Simulation summary

## wurtzite GaN (space group P63mc), Li on Ga's site next to Si on Ga's site, charge 0, spin 1/2, about Cs symmetry, nucleus: Ga with 4 N at 1.93 to 1.96 Å, 1.94 Å from the atom with the most spin, mean of 2 alike
PBEsol on HSE06 geometries results
quadrupole coupling eQVzz/h of ⁶⁹Ga: 13.4 MHz
net spin on the atom (in its Voronoi cell): -0.003 electrons

## beta-Ga2O3 (space group C2/m), Be on Ga's site next to Si on Ga's site, charge +1, spin 1/2, on the Ga site with 4 O at a mean 1.84 Å and the Ga site with 4 O at a mean 1.84 Å, about Cs symmetry, nucleus: Ga with 6 O at 1.92 to 2.08 Å, 4.2 Å from the atom with the most spin, mean of 2 alike
r2SCAN on HSE06 geometries results
quadrupole coupling eQVzz/h of ⁶⁹Ga: 20.6 MHz
net spin on the atom (in its Voronoi cell): 0.000 electrons